Computed values

crystal	case	theory	remark	result
a regular N atom (as a self-trapping site) near the interface of SiO2 on Si3N4	3.1 Å into the amorphous Si3N4 from interface 1, at a site bonded to 3 Si	HSE06 hybrid DFT	one site in one model; the glass itself may hold the carrier; this method missed its lab check	thermodynamic transition level ε(-1/-2) relative to the valence band maximum of amorphous Si₃N₄ 3.86 eV; (-1/-2) charge transition level below the CBM of amorphous Si₃N₄ 0.59 eV; thermodynamic transition level ε(-1/-2) relative to the valence band maximum of amorphous SiO₂ 6.27 eV; (-1/-2) charge transition level below the CBM of amorphous SiO₂ 1.20 eV
missing N atom near the interface of amorphous Al₂O₃ with amorphous Si₃N₄	3.1 Å deep in the a-Si₃N₄ layer measured from interface 2, bonded to 3 Si	TASK	one site in one model; not converged with the cell's size; the same calculation in HSE06 missed its lab check	thermodynamic transition level ε(+1/-1) relative to the valence band maximum of amorphous Si₃N₄ 2.44 eV